First-principles data

* (010) Al3NPSb surface (#8), 5.4 Å thick film: DFT (r2SCAN) γ_surf 0.75 J/m2